When Ni2Cu2Al3 (I4mm) (+2.4% biaxial strain in the (001) plane, other dimensions held) is calculated with r2SCAN+rVV10, the density of states within about 0.2 eV of the Fermi level is 0.337 states/eV per atom, the energy relative to the unstrained cell is 13.61 meV/atom and the mean in-plane stress, positive in tension is 7.249 GPa. When ZrTi₃Te₈ (R-3m) is calculated with r2SCAN+D3(BJ), the bulk modulus is 28 GPa.